Relaxed structures from a DFT study of these cases:
- an In vacancy with added 2 H near the interface of amorphous HfO2 on amorphous In2O3
- an In vacancy near the interface of amorphous HfO2 on amorphous In2O3

They can include metastable forms and reference structures, such as a clean host or a free molecule. Learned potentials proposed many of the starting structures, and made any amorphous part.

A periodic cell (H2Hf40In51O158, charge +3, net moment 2 μB), relaxed in r2SCAN:
251
Lattice="11 0 0 0 11 0 0 0 26.2338" pbc="T T T"
O 7.766 3.731 0.016
O 9.547 7.141 0.222
Hf 7.716 8.147 0.217
O 5.814 9.41 0.313
Hf 5.804 5.344 0.35
In 1.891 5.622 0.398
O 0.005 4.578 0.488
O 4.063 6.271 0.475
O 1.012 0.875 0.578
In 9.781 0.236 0.668
O 7.697 0.946 0.791
O 2.744 3.647 0.993
O 2.69 9.733 1.05
In 4.078 8.226 1.13
In 5.729 0.287 1.447
In 0.773 2.897 1.442
O 3.803 1.259 1.635
O 6.809 7.026 1.685
O 8.657 9.351 1.673
In 10.822 8.251 1.774
O 1.654 7.182 1.885
O 9.883 1.975 1.976
In 7.903 2.837 2.113
O 5.728 4.471 2.149
In 2.116 0.155 2.434
In 4.231 3.029 2.729
O 6.12 1.928 2.772
O 1.16 4.706 2.971
O 0.261 10.082 2.988
O 8.4 4.647 3.074
O 4.338 7.535 3.127
O 1.393 1.925 3.322
In 7.415 9.04 3.282
O 5.653 10.157 3.322
In 6.672 5.828 3.435
In 10.287 5.219 3.645
In 2.544 6.361 3.564
O 10.181 7.349 3.632
In 10.296 1.439 3.968
O 3.639 4.511 4.18
O 8.249 1.994 4.311
O 2.738 10.518 4.512
O 7.245 7.464 4.591
In 6.369 0.885 4.653
In 1.71 3.523 4.722
In 4.273 8.961 4.71
O 4.327 1.994 4.79
O 10.523 3.379 4.842
In 0.903 9.466 4.889
O 7.946 10.313 4.882
O 2.284 7.898 5.034
O 6.654 4.929 5.444
In 9.186 7.516 5.466
O 1.396 5.444 5.631
O 10.815 0.388 5.654
In 8.424 3.554 5.709
In 5.03 3.665 5.786
O 9.413 5.523 5.821
O 4.665 7.483 6.139
In 3.16 0.76 6.181
O 5.104 10.683 6.154
O 10.598 8.814 6.426
O 6.632 2.256 6.509
O 1.935 2.48 6.547
In 9.111 10.356 6.507
In 2.915 6.425 6.688
In 6.397 6.647 6.798
In 10.988 5.049 7.135
O 7.984 8.107 7.156
O 4.243 4.772 7.286
In 0.266 1.533 7.525
O 9.821 3.25 7.498
O 1.652 10.794 7.717
In 5.851 0.718 7.797
O 9.457 0.489 8.139
O 3.964 1.546 8.161
O 2.357 7.759 8.184
O 1.743 4.947 8.313
O 7.748 5.335 8.406
O 10.798 6.821 8.41
In 3.086 3.423 8.527
In 0.653 8.968 8.45
O 5.63 6.98 8.771
In 8.819 7.226 8.824
In 8.805 3.607 9.301
In 4.007 8.05 9.33
O 4.448 10.092 9.327
O 1.348 2.145 9.396
In 2.638 0.4 9.629
O 6.73 0.843 9.6
O 9.768 9.095 9.651
In 6.13 5.284 9.846
O 7.086 9.082 9.775
In 8.709 0.153 10.05
In 1.135 5.956 9.976
H 5.039 10.352 10.047
O 4.453 3.962 10.139
O 10.333 4.688 10.219
O 1.661 9.654 10.309
O 9.44 2.012 10.698
O 7.203 3.622 10.7
O 6.387 8.761 10.719
H 9.051 5.973 10.937
O 8.458 6.764 10.882
O 3.073 7.014 10.892
In 5.501 2.196 10.959
In 0.336 2.965 11.123
O 3.638 1.292 11.277
O 1.774 4.586 11.586
O 0.441 7.089 11.587
O 5.787 6.028 11.748
In 9.809 8.416 11.711
In 3.803 5.287 11.985
In 1.987 8.522 12.013
O 8.776 10.276 11.984
O 6.752 1.297 12.345
In 8.201 2.875 12.469
O 0.886 1.683 12.788
O 10.096 3.794 12.874
In 7.206 6.932 12.934
In 0.09 5.55 13.024
In 2.928 2.245 13.052
O 4.515 3.571 13.081
O 6.041 8.706 13.24
O 0.235 9.225 13.191
In 7.045 10.495 13.321
O 9.267 7.171 13.405
O 3.238 9.025 13.53
In 10.184 10.969 13.541
O 9.157 1.694 13.999
O 3.833 6.06 14.059
O 7.136 3.641 14.219
O 1.447 4.054 14.24
O 3.584 1.018 14.586
Hf 0.057 2.683 14.63
O 6.32 6.319 14.706
O 8.801 9.604 14.656
In 2.2 10.436 14.75
O 0.61 6.519 14.768
Hf 4.604 8.078 14.777
Hf 5.315 4.394 14.862
O 0.447 0.586 15.15
O 6.813 0.473 15.179
Hf 10.323 8.121 15.192
Hf 2.326 5.564 15.497
Hf 7.874 2.316 15.654
O 9.623 3.715 15.656
O 1.146 8.887 15.66
O 3.515 3.925 15.883
O 6.243 8.617 15.904
O 3.833 9.78 16.047
Hf 4.853 0.669 16.225
O 9.055 6.619 16.23
O 5.84 2.677 16.281
O 3.338 7.23 16.266
O 9.095 0.916 16.577
O 0.851 2.514 16.587
Hf 7.047 6.944 16.636
Hf 8.017 10.166 16.552
O 5.658 5.37 16.786
O 9.966 9.377 16.9
Hf 9.332 4.816 17.295
Hf 2.232 8.59 17.343
Hf 0.05 0.846 17.42
O 1.698 5.123 17.352
O 8.011 3.291 17.505
O 6.198 10.826 17.529
O 3.589 1.221 17.627
Hf 2.515 3.189 17.665
O 7.813 8.451 17.836
O 1.441 10.455 17.866
Hf 6.208 4.011 18.071
O 0.616 7.535 18.055
O 7.619 5.662 18.305
O 4.347 3.479 18.557
O 10.567 4.519 18.764
O 8.446 10.474 18.809
O 1.447 1.74 18.941
Hf 9.912 8.671 18.858
O 10.031 1.636 19.048
O 3.129 9.115 19.129
Hf 6.536 9.735 19.161
Hf 1.167 5.893 19.342
O 5.796 7.873 19.285
Hf 2.873 0.204 19.383
O 3.094 6.354 19.523
O 2.083 3.958 19.628
O 8.994 7.275 19.924
O 4.905 10.725 19.96
Hf 0.185 2.996 20.141
O 6.069 4.514 20.121
Hf 7.096 6.456 20.258
O 10.461 9.989 20.257
Hf 8.908 0.66 20.448
Hf 3.985 7.756 20.449
Hf 4.05 3.701 20.536
O 7.16 1.847 20.602
O 0.432 7.505 20.561
O 3.631 1.738 20.79
O 7.168 10.282 21.073
O 0.242 4.964 21.164
O 1.884 10.812 21.201
O 8.403 5.166 21.268
O 9.542 2.538 21.371
O 5.431 6.773 21.471
Hf 5.593 0.817 21.565
Hf 0.812 9.15 21.704
Hf 9.865 6.566 21.826
Hf 7.416 3.536 21.851
O 1.054 2.521 21.992
O 3.162 4.764 21.974
O 7.766 7.613 22.027
O 2.742 8.149 21.979
O 5.333 2.887 22.171
O 9.295 0.176 22.405
O 9.985 8.564 22.614
O 4.22 10.956 22.747
Hf 2.442 1.117 22.821
Hf 8.036 9.597 22.9
Hf 1.284 4.482 22.994
O 0.684 6.529 23.117
O 6.411 4.864 23.157
Hf 10.189 1.844 23.325
Hf 6.385 6.882 23.373
O 6.746 0.393 23.537
O 8.168 2.841 23.551
Hf 4.409 4.435 23.616
O 6.137 8.907 23.643
O 2.978 2.857 23.812
O 1.143 9.104 23.784
O 0.788 0.661 23.857
O 9.278 6.292 23.89
O 4.472 6.497 23.87
Hf 2.581 7.366 23.93
O 10.744 3.712 24.033
O 2.471 5.253 24.498
Hf 5.003 10.346 24.543
Hf 10.464 7.903 24.645
O 8.579 9.039 24.796
O 3.127 0.476 24.862
O 3.499 8.92 24.955
O 9.315 1.19 25.072
Hf 7.39 1.834 25.129
In 9.425 4.826 25.402
O 6.864 6.606 25.378
O 5.05 3.842 25.465
O 1.257 7.366 25.544
Hf 1.709 10.187 25.505
O 5.48 1.099 25.649
In 3.575 2.251 25.881
O 10.843 9.521 26.212

A periodic cell (H2Hf40In51O158, charge +1), relaxed in r2SCAN:
251
Lattice="11 0 0 0 11 0 0 0 26.2338" pbc="T T T"
O 7.767 3.616 -0.001
O 9.442 7.087 0.254
Hf 7.636 8.095 0.288
O 5.777 9.394 0.279
O 10.962 4.47 0.485
Hf 5.609 5.43 0.457
In 1.752 5.604 0.545
O 0.919 0.858 0.586
O 3.857 6.317 0.56
In 9.733 0.224 0.731
O 7.681 0.92 0.808
O 2.718 3.553 1.056
In 4.04 8.32 1.095
O 2.519 9.693 1.055
In 5.806 0.206 1.523
In 0.689 2.835 1.51
O 3.818 1.116 1.618
O 6.613 6.96 1.654
O 8.57 9.341 1.708
In 10.564 8.316 1.94
O 1.231 7.134 2.005
O 9.789 1.918 2.125
In 7.891 2.888 2.145
O 5.547 4.562 2.287
In 2.035 0.121 2.469
In 4.255 2.938 2.59
O 8.441 4.822 2.701
O 6.127 1.942 2.817
O 1.153 4.723 2.986
O 3.967 7.847 3.107
O 0.219 10.043 3.109
O 1.251 1.877 3.331
O 5.924 10.206 3.383
In 6.809 5.893 3.48
In 10.196 5.215 3.736
In 2.283 6.658 3.689
In 7.791 9.039 3.653
O 9.527 7.54 3.775
In 10.134 1.557 4.199
O 8.194 2.371 4.481
O 6.469 7.71 4.526
O 2.761 10.701 4.504
O 3.796 2.585 4.607
In 1.804 3.522 4.633
In 6.522 0.941 4.704
In 4.369 9.104 4.764
O 8.243 10.621 4.921
O 10.736 3.451 4.98
O 3.155 5.238 5.063
In 0.941 9.748 5.08
O 2.281 8.133 5.215
O 6.325 5.143 5.425
O 8.981 5.306 5.545
O 0.598 6.077 5.488
O 10.774 0.48 5.819
In 4.73 3.946 5.911
In 9.832 7.196 5.982
O 5.05 10.894 5.996
In 3.177 0.963 6.187
In 7.883 3.646 6.207
O 6.182 2.355 6.36
In 6.347 7.026 6.514
O 1.872 2.666 6.627
O 10.797 8.939 6.646
In 2.575 6.572 6.72
O 4.442 7.879 6.699
In 10.787 4.58 6.839
In 9.109 10.25 6.77
O 8.16 8.075 6.857
O 9.675 2.969 7.644
O 4.236 4.984 7.641
In 0.308 1.515 7.677
O 1.884 10.952 7.653
O 7.294 10.247 7.876
In 5.718 0.647 7.96
O 9.909 6.199 8.006
O 3.954 1.781 8.123
O 7.424 4.581 8.145
O 1.498 5.062 8.066
O 2.11 7.729 8.476
O 10.032 0.038 8.563
In 2.888 3.564 8.606
In 0.747 9.441 8.59
O 6.163 7.116 8.691
In 8.364 7.59 8.934
In 4.256 8.231 8.911
In 5.769 5.145 9.214
O 7.587 9.686 9.209
O 4.543 10.233 9.172
O 6.859 1.637 9.393
In 0.488 6.348 9.447
O 1.443 2.192 9.465
In 8.78 3.747 9.479
O 10.356 8.277 9.587
In 2.928 0.501 9.683
In 8.468 0.413 10.113
O 4.366 3.997 10.191
O 10.455 4.711 10.363
O 1.664 10.006 10.472
O 9.504 2.121 10.76
O 3.752 7.331 10.857
In 5.614 2.306 11.031
O 8.276 7.346 10.98
In 0.433 2.975 11.145
O 7.252 3.825 11.056
O 3.766 1.419 11.385
H 6.475 4.954 11.528
O 0.832 7.002 11.49
O 5.953 5.832 11.583
In 10.023 8.312 11.667
O 2 4.34 11.844
In 2.278 8.526 11.771
In 3.857 5.394 11.866
O 9.077 10.257 11.86
O 7.039 1.115 12.092
H 5.618 8.747 12.171
In 8.363 2.841 12.542
O 0.917 1.607 12.793
In 7.436 6.837 12.769
In 0.262 5.521 12.868
O 4.69 3.625 13.04
O 10.251 3.753 13.007
O 6.134 8.694 12.993
In 2.946 2.45 13.065
O 0.385 9.141 13.214
In 10.485 0.012 13.275
In 7.382 10.468 13.274
O 9.528 7.026 13.371
O 3.357 9.004 13.48
O 9.227 1.548 14.017
O 3.924 6.064 14.047
O 7.222 3.486 14.255
O 1.606 3.87 14.371
O 6.553 6.183 14.526
O 3.605 1.046 14.566
O 8.834 9.464 14.592
Hf 0.115 2.609 14.666
O 0.758 6.419 14.717
In 2.262 10.405 14.665
Hf 5.433 4.334 14.798
Hf 4.556 8.029 14.81
O 6.862 0.395 15.114
Hf 10.466 8.053 15.078
O 0.502 0.514 15.156
Hf 2.419 5.48 15.491
Hf 7.937 2.199 15.696
O 9.655 3.575 15.721
O 6.315 8.516 15.689
O 1.247 8.843 15.658
O 3.652 3.883 15.907
O 3.869 9.736 16.022
Hf 4.88 0.645 16.174
O 9.166 6.502 16.201
O 5.902 2.594 16.3
O 3.407 7.182 16.294
Hf 7.173 6.858 16.482
Hf 8.064 10.042 16.477
O 9.133 0.791 16.611
O 0.886 2.445 16.643
O 5.754 5.36 16.689
O 9.988 9.228 16.865
Hf 9.364 4.733 17.311
Hf 0.09 0.773 17.422
O 1.775 5.066 17.354
Hf 2.272 8.548 17.36
O 6.238 10.73 17.45
O 3.62 1.153 17.613
O 8.027 3.216 17.556
Hf 2.57 3.128 17.665
O 7.75 8.369 17.751
O 1.451 10.375 17.92
Hf 6.228 3.99 18.029
O 0.689 7.478 18.087
O 7.644 5.63 18.266
O 4.39 3.427 18.572
O 10.614 4.46 18.77
O 8.492 10.349 18.814
Hf 9.955 8.611 18.857
O 1.493 1.675 18.967
O 10.069 1.556 19.058
Hf 6.555 9.692 19.121
O 3.188 9.056 19.155
Hf 2.907 0.155 19.399
Hf 1.204 5.831 19.36
O 5.814 7.861 19.382
O 2.118 3.898 19.633
O 3.131 6.287 19.582
O 9.001 7.239 19.915
O 4.95 10.734 19.921
Hf 0.218 2.929 20.15
O 6.109 4.468 20.098
Hf 7.106 6.41 20.248
O 10.485 9.92 20.278
Hf 8.928 0.584 20.453
Hf 3.999 7.698 20.518
O 7.187 1.789 20.615
Hf 4.078 3.66 20.555
O 0.439 7.447 20.584
O 3.634 1.696 20.806
O 7.179 10.23 21.057
O 0.26 4.905 21.168
O 1.902 10.736 21.219
O 8.415 5.12 21.278
O 9.566 2.471 21.369
O 5.43 6.655 21.496
Hf 5.613 0.765 21.569
Hf 0.813 9.085 21.744
Hf 7.422 3.486 21.85
Hf 9.866 6.518 21.851
O 1.067 2.468 22.009
O 3.165 4.683 22.008
O 7.758 7.551 22.033
O 2.736 8.082 22.038
O 5.353 2.834 22.164
O 9.287 0.113 22.413
O 9.969 8.509 22.649
O 4.215 10.914 22.742
Hf 2.443 1.062 22.828
Hf 7.999 9.542 22.907
Hf 1.273 4.432 23.023
O 0.662 6.461 23.13
O 6.408 4.793 23.19
Hf 10.172 1.79 23.338
Hf 6.384 6.816 23.398
O 6.732 0.314 23.529
O 8.158 2.754 23.535
O 6.066 8.846 23.587
Hf 4.401 4.382 23.666
O 2.997 2.784 23.843
O 1.112 9.028 23.833
O 0.776 0.601 23.857
O 9.236 6.241 23.916
O 4.455 6.433 23.915
O 10.71 3.665 24.031
Hf 2.545 7.291 24.007
O 2.44 5.186 24.538
Hf 4.983 10.298 24.548
Hf 10.396 7.863 24.711
O 8.472 8.946 24.807
O 3.102 0.402 24.869
O 3.469 8.858 25.015
O 9.303 1.125 25.084
Hf 7.383 1.79 25.153
In 9.368 4.783 25.435
O 6.757 6.564 25.415
Hf 1.619 10.167 25.522
O 5.476 1.058 25.647
O 4.985 3.85 25.554
O 1.184 7.271 25.582
In 3.562 2.177 25.893
O 10.751 9.486 26.226

A periodic cell (H2Hf40In51O158, charge +1), relaxed in r2SCAN:
251
Lattice="11 0 0 0 11 0 0 0 26.2338" pbc="T T T"
O 9.523 7.11 0.222
Hf 7.692 8.137 0.226
O 5.817 9.421 0.277
O 0.036 4.563 0.44
Hf 5.701 5.41 0.364
In 1.867 5.666 0.471
O 3.99 6.371 0.493
In 9.822 0.233 0.648
O 1.05 0.843 0.566
O 7.724 0.891 0.775
O 2.746 3.672 1.001
O 2.747 9.699 1.067
In 4.205 8.262 1.32
In 5.739 0.31 1.437
In 0.785 2.907 1.459
O 3.798 1.261 1.619
O 6.645 7.056 1.642
O 8.664 9.28 1.68
In 10.754 8.25 1.842
O 9.911 1.965 1.922
O 1.583 7.203 1.972
In 7.932 2.827 2.112
O 5.651 4.513 2.131
In 2.134 0.126 2.457
O 6.11 1.963 2.728
In 4.202 3.041 2.75
O 8.41 4.723 2.892
O 1.106 4.722 2.969
O 0.201 10.124 2.993
O 5.674 10.132 3.24
O 1.414 1.92 3.295
O 4.279 7.524 3.279
In 7.468 9.075 3.344
In 6.667 5.812 3.424
In 10.241 5.214 3.715
In 2.457 6.365 3.671
O 10.187 7.387 3.752
In 10.307 1.366 3.922
O 8.26 1.968 4.182
O 3.57 4.496 4.227
O 7.237 7.449 4.537
O 2.666 10.448 4.476
In 6.348 0.843 4.617
O 4.29 1.958 4.708
In 1.652 3.525 4.728
O 10.498 3.303 4.778
In 4.254 8.917 4.889
In 0.806 9.432 4.914
O 7.99 10.354 4.89
O 2.225 7.892 5.176
O 6.589 4.774 5.33
In 9.102 7.436 5.585
O 10.838 0.389 5.657
In 8.37 3.423 5.699
O 1.276 5.424 5.685
O 9.354 5.393 5.755
In 4.989 3.516 5.859
O 5.004 10.631 6.044
In 3.16 0.739 6.117
O 4.613 7.416 6.34
O 6.624 2.107 6.394
O 1.974 2.479 6.513
O 10.473 8.835 6.498
In 9.102 10.5 6.591
In 2.792 6.41 6.8
In 6.229 6.26 6.899
In 10.83 4.946 7.223
O 7.851 7.497 7.206
O 4.355 4.837 7.301
O 9.711 3.084 7.433
In 0.381 1.55 7.544
O 7.339 10.011 7.745
O 1.814 10.795 7.664
In 5.845 0.501 7.878
O 4.107 1.731 8.046
O 9.925 0.287 8.324
O 1.761 4.954 8.276
O 7.382 4.964 8.358
O 10.604 6.735 8.387
O 2.223 7.675 8.382
In 0.684 9.119 8.45
In 3.173 3.513 8.62
In 8.778 7.547 8.993
O 5.631 7.305 9.097
H 6.262 8.061 9.135
O 7.511 9.501 9.117
In 8.569 3.33 9.248
O 4.622 10.279 9.205
O 7.068 1.524 9.326
O 1.508 2.137 9.391
In 2.891 0.455 9.544
In 3.823 8.422 9.466
O 10.095 9.069 9.825
O 10.359 4.383 9.855
In 0.916 5.923 9.888
In 8.689 0.085 10.021
In 6.282 5.47 10.007
O 4.521 4.182 10.197
O 2.02 9.654 10.304
O 9.44 1.902 10.803
In 5.638 2.276 10.771
O 8.095 7.138 10.943
In 0.332 2.903 11.04
O 7.239 3.794 10.951
O 3.294 7.145 11.085
O 3.768 1.481 11.184
O 1.69 4.618 11.514
O 0.465 7.055 11.582
In 9.776 8.34 11.765
In 3.653 5.293 11.986
In 1.984 8.513 12.046
O 8.714 10.222 12.027
O 5.867 5.78 12.078
O 6.731 1.307 12.261
H 6.207 4.893 12.301
In 8.27 2.817 12.477
O 0.984 1.725 12.785
O 10.147 3.773 12.841
In 3.027 2.196 12.987
In 0.088 5.551 13.046
In 7.311 7.097 12.978
O 4.455 3.668 13.144
O 5.973 8.703 13.198
O 0.244 9.221 13.199
In 6.913 10.523 13.215
O 9.368 7.097 13.484
O 3.221 9.06 13.586
In 10.1 10.902 13.568
O 9.184 1.683 14.02
O 3.86 6.106 14.108
O 7.117 3.614 14.213
O 1.443 4.116 14.261
O 3.628 1.005 14.569
Hf 0.102 2.679 14.583
O 6.43 6.308 14.713
O 8.805 9.502 14.695
O 0.662 6.55 14.782
Hf 4.575 8.093 14.791
In 2.186 10.465 14.763
Hf 5.324 4.413 14.884
O 6.819 0.456 15.134
O 0.422 0.574 15.126
Hf 10.36 8.1 15.243
Hf 2.341 5.576 15.519
Hf 7.88 2.313 15.645
O 9.642 3.701 15.647
O 1.159 8.909 15.695
O 3.524 3.932 15.911
O 6.223 8.608 15.909
O 3.817 9.8 16.089
Hf 4.86 0.67 16.229
O 5.846 2.675 16.293
O 9.098 6.62 16.277
O 3.346 7.245 16.311
Hf 8.021 10.155 16.535
O 9.082 0.908 16.575
O 0.878 2.487 16.564
Hf 7.058 6.941 16.63
O 5.651 5.389 16.798
O 9.996 9.435 16.94
Hf 9.348 4.801 17.287
Hf 0.044 0.833 17.408
O 1.687 5.122 17.365
Hf 2.248 8.606 17.366
O 8.012 3.292 17.497
O 6.214 10.833 17.514
O 3.595 1.231 17.628
Hf 2.516 3.191 17.666
O 7.825 8.457 17.822
O 1.453 10.47 17.888
Hf 6.21 4.015 18.073
O 0.617 7.544 18.066
O 7.623 5.658 18.305
O 4.35 3.485 18.564
O 10.568 4.512 18.77
O 8.441 10.473 18.819
O 1.45 1.748 18.942
Hf 9.919 8.678 18.87
O 10.037 1.629 19.039
O 3.14 9.124 19.158
Hf 6.537 9.741 19.155
O 5.806 7.878 19.297
Hf 2.877 0.216 19.394
Hf 1.165 5.895 19.352
O 3.09 6.367 19.526
O 2.089 3.964 19.634
O 8.994 7.275 19.925
O 4.918 10.747 19.947
Hf 0.193 2.994 20.143
O 6.075 4.51 20.122
Hf 7.102 6.454 20.261
O 10.463 9.991 20.27
Hf 8.911 0.658 20.446
Hf 4.051 3.695 20.544
Hf 3.989 7.753 20.469
O 7.162 1.842 20.597
O 0.433 7.509 20.573
O 3.623 1.74 20.794
O 7.166 10.271 21.07
O 0.248 4.968 21.166
O 1.885 10.807 21.204
O 8.407 5.163 21.27
O 9.548 2.535 21.356
O 5.434 6.761 21.478
Hf 5.603 0.808 21.579
Hf 0.817 9.149 21.727
Hf 7.416 3.529 21.848
Hf 9.866 6.566 21.839
O 1.06 2.524 21.99
O 3.165 4.764 21.976
O 7.768 7.607 22.026
O 2.741 8.136 21.993
O 5.334 2.875 22.17
O 9.289 0.173 22.399
O 9.983 8.564 22.625
O 4.216 10.953 22.74
Hf 2.443 1.113 22.833
Hf 8.027 9.596 22.905
Hf 1.283 4.484 23.013
O 6.41 4.849 23.149
O 0.675 6.524 23.134
Hf 10.192 1.841 23.316
Hf 6.405 6.865 23.385
O 6.742 0.368 23.514
O 8.16 2.801 23.526
Hf 4.405 4.429 23.625
O 6.13 8.889 23.633
O 0.784 0.652 23.835
O 2.969 2.857 23.819
O 1.135 9.094 23.799
O 9.264 6.292 23.888
O 4.49 6.485 23.896
O 10.721 3.717 24.012
Hf 2.587 7.359 23.959
O 2.471 5.256 24.506
Hf 5.002 10.336 24.547
Hf 10.459 7.904 24.663
O 8.564 9.027 24.802
O 3.125 0.473 24.867
O 3.498 8.939 24.905
O 9.333 1.17 25.052
Hf 7.412 1.828 25.146
In 9.415 4.841 25.427
O 6.878 6.571 25.378
O 5.017 3.869 25.479
Hf 1.744 10.146 25.544
O 5.489 1.113 25.63
O 1.261 7.376 25.563
In 3.566 2.25 25.9
O 7.8 3.662 26.218
O 10.85 9.495 26.225

A periodic cell (H2Hf40In51O158, charge +1), relaxed in r2SCAN:
251
Lattice="11 0 0 0 11 0 0 0 26.2338" pbc="T T T"
O 9.526 7.108 0.221
Hf 7.681 8.123 0.226
O 5.802 9.398 0.297
Hf 5.76 5.37 0.365
In 1.883 5.635 0.446
O 0.029 4.56 0.46
O 4.028 6.312 0.468
O 1.027 0.853 0.568
In 9.795 0.224 0.664
O 7.705 0.907 0.788
O 2.741 3.657 0.999
O 2.709 9.727 1.053
In 4.1 8.23 1.238
In 5.726 0.291 1.453
In 0.778 2.896 1.458
O 3.797 1.258 1.63
O 6.709 6.979 1.616
O 8.66 9.298 1.657
In 10.795 8.239 1.813
O 9.899 1.957 1.942
O 1.65 7.204 1.925
In 7.921 2.821 2.139
O 5.677 4.475 2.138
In 2.126 0.132 2.466
O 6.115 1.934 2.759
In 4.215 3.027 2.764
O 8.426 4.709 2.908
O 1.132 4.725 2.975
O 0.212 10.106 2.99
O 4.299 7.538 3.209
O 1.41 1.927 3.301
In 7.466 9.1 3.317
O 5.67 10.144 3.279
In 6.673 5.8 3.424
In 2.499 6.362 3.639
In 10.261 5.2 3.704
O 10.241 7.372 3.71
In 10.31 1.381 3.942
O 8.27 1.984 4.229
O 3.598 4.495 4.223
O 7.268 7.458 4.48
O 2.675 10.466 4.486
In 6.358 0.842 4.652
O 4.295 1.959 4.736
In 1.677 3.526 4.737
O 10.519 3.31 4.806
In 4.281 8.927 4.836
In 0.824 9.433 4.915
O 8.006 10.349 4.883
O 2.251 7.897 5.124
O 6.629 4.764 5.332
In 9.117 7.463 5.503
O 10.857 0.39 5.663
In 8.408 3.449 5.741
O 1.33 5.429 5.686
O 9.405 5.429 5.757
In 5.027 3.511 5.869
In 3.166 0.735 6.147
O 5.01 10.62 6.07
O 4.683 7.346 6.184
O 6.642 2.097 6.431
O 1.981 2.489 6.534
O 10.463 8.841 6.501
In 9.103 10.523 6.585
In 2.868 6.409 6.747
In 6.257 6.238 6.915
O 7.891 7.479 7.146
In 10.892 5.03 7.222
O 4.361 4.823 7.304
O 9.772 3.183 7.496
In 0.379 1.571 7.566
O 1.793 10.824 7.7
O 7.337 9.979 7.756
In 5.846 0.492 7.912
O 4.087 1.696 8.06
O 2.371 7.77 8.228
O 9.828 0.397 8.3
O 7.332 4.907 8.34
O 1.778 4.967 8.305
O 10.769 6.818 8.42
In 0.764 9.08 8.442
In 3.166 3.492 8.604
In 8.917 7.677 8.839
O 5.657 7.294 8.988
H 6.296 8.042 9.014
O 7.546 9.474 9.129
In 8.577 3.358 9.275
O 4.641 10.288 9.268
O 7.036 1.507 9.371
O 1.483 2.16 9.419
In 3.88 8.412 9.469
In 2.89 0.461 9.588
O 10.139 9.129 9.827
In 8.66 0.14 10.027
O 10.282 4.558 10.046
In 6.232 5.407 10.005
In 1.071 5.956 9.957
O 4.498 4.107 10.194
O 2.033 9.631 10.296
H 8.995 5.981 10.716
O 8.416 6.786 10.733
O 9.441 1.945 10.814
In 5.621 2.277 10.848
O 7.255 3.792 10.948
O 3.066 7.033 10.899
In 0.311 2.946 11.061
O 3.74 1.464 11.247
O 1.739 4.592 11.583
O 0.434 7.057 11.625
O 5.747 6.142 11.836
In 9.8 8.38 11.772
In 3.779 5.331 11.982
In 1.98 8.499 12.035
O 8.713 10.217 11.991
O 6.755 1.31 12.304
In 8.237 2.875 12.52
O 0.927 1.709 12.795
O 10.131 3.785 12.899
In 2.97 2.261 13.014
In 0.166 5.509 13.034
In 7.194 6.983 12.98
O 4.479 3.661 13.156
O 5.989 8.723 13.222
O 0.24 9.242 13.193
In 6.955 10.517 13.255
O 9.236 7.149 13.415
In 10.124 10.951 13.529
O 3.214 9.042 13.561
O 9.161 1.689 14.035
O 3.793 6.124 14.081
O 7.138 3.639 14.281
O 1.459 4.076 14.278
O 3.584 1.03 14.584
Hf 0.078 2.673 14.612
O 6.301 6.323 14.739
O 8.802 9.57 14.672
In 2.174 10.458 14.743
O 0.597 6.523 14.788
Hf 4.581 8.087 14.78
Hf 5.316 4.398 14.885
O 0.412 0.574 15.144
O 6.803 0.461 15.165
Hf 10.313 8.113 15.217
Hf 2.325 5.579 15.519
Hf 7.867 2.3 15.678
O 9.638 3.686 15.685
O 1.133 8.897 15.672
O 3.516 3.948 15.925
O 6.233 8.617 15.913
O 3.806 9.793 16.063
Hf 4.84 0.667 16.227
O 9.035 6.611 16.243
O 5.829 2.663 16.312
O 3.338 7.241 16.308
Hf 8.002 10.145 16.54
O 9.079 0.891 16.596
O 0.876 2.494 16.581
Hf 7.023 6.941 16.659
O 5.641 5.372 16.827
O 9.953 9.36 16.916
Hf 9.326 4.807 17.298
Hf 2.221 8.602 17.348
Hf 0.04 0.85 17.418
O 1.678 5.124 17.371
O 8.005 3.284 17.524
O 6.192 10.826 17.529
O 3.578 1.215 17.636
Hf 2.511 3.196 17.674
O 7.801 8.447 17.846
O 1.416 10.459 17.888
Hf 6.2 4 18.09
O 0.607 7.536 18.065
O 7.614 5.653 18.323
O 4.342 3.461 18.579
O 10.556 4.514 18.772
O 8.439 10.464 18.819
Hf 9.905 8.669 18.874
O 1.44 1.744 18.952
O 10.024 1.632 19.051
O 3.118 9.121 19.137
Hf 6.527 9.733 19.161
O 5.787 7.869 19.284
Hf 2.863 0.208 19.395
Hf 1.157 5.892 19.352
O 3.08 6.364 19.532
O 2.079 3.961 19.639
O 8.983 7.272 19.932
O 4.898 10.717 19.971
Hf 0.178 2.994 20.149
O 6.059 4.506 20.136
Hf 7.088 6.45 20.267
O 10.45 9.988 20.273
Hf 8.902 0.652 20.452
Hf 3.974 7.763 20.456
O 7.149 1.836 20.602
Hf 4.042 3.684 20.555
O 0.419 7.506 20.568
O 3.612 1.728 20.803
O 7.162 10.268 21.074
O 0.234 4.961 21.17
O 1.87 10.805 21.207
O 8.397 5.157 21.271
O 9.534 2.531 21.369
O 5.417 6.774 21.469
Hf 5.595 0.797 21.588
Hf 0.804 9.145 21.724
Hf 9.857 6.559 21.84
Hf 7.404 3.525 21.852
O 1.047 2.519 21.994
O 3.153 4.757 21.978
O 7.757 7.602 22.033
O 2.731 8.145 21.987
O 5.323 2.865 22.18
O 9.282 0.17 22.408
O 9.973 8.558 22.623
O 4.204 10.944 22.75
Hf 2.435 1.112 22.832
Hf 8.022 9.592 22.911
Hf 1.274 4.477 23.011
O 6.391 4.855 23.137
O 0.682 6.525 23.118
Hf 10.177 1.841 23.329
Hf 6.373 6.873 23.377
O 6.73 0.372 23.521
O 8.148 2.808 23.539
Hf 4.394 4.427 23.63
O 6.12 8.895 23.637
O 2.958 2.855 23.818
O 1.125 9.096 23.798
O 0.776 0.655 23.851
O 9.281 6.282 23.889
O 4.463 6.489 23.876
Hf 2.57 7.36 23.95
O 10.718 3.713 24.025
O 2.463 5.248 24.506
Hf 4.992 10.333 24.556
Hf 10.451 7.9 24.661
O 8.559 9.02 24.801
O 3.122 0.479 24.865
O 3.481 8.93 24.93
O 9.313 1.175 25.067
Hf 7.392 1.837 25.156
In 9.415 4.845 25.44
O 6.875 6.569 25.351
O 5.034 3.84 25.466
Hf 1.713 10.179 25.528
O 5.482 1.093 25.645
O 1.245 7.353 25.556
In 3.57 2.247 25.903
O 7.775 3.689 26.231
O 10.84 9.497 26.22
